Calculated properties

AlBBiPd6 (P-6, #174), neutral vacancy on the Pd sublattice (V_Pd) (8-fold site), 27-atom supercell by PBEsol -> density of electronic states g(E) within roughly 0.4 eV on either side of the Fermi level 0.358 states/eV per atom
PdCuSi2Ge2 (R3m) by LDA -> density of electronic states g(E) within roughly 0.4 eV on either side of the Fermi level 0.352 states/eV per atom
Al6Cu2Mo2Ta (Cm, #8), neutral Cu antisite on the Al site (Cu_Al) (next to 5 Al, 3 Cu, 2 Mo and 2 Ta), 33-atom supercell by r²SCAN -> density of electronic states g(E) within roughly 0.4 eV on either side of the Fermi level 0.454 states/eV per atom
fluorite-type LuH2 (Fm-3m), Ta substituting for Lu, 1 in 8 by LDA -> density of electronic states g(E) within roughly 0.4 eV on either side of the Fermi level 0.213 states/eV per atom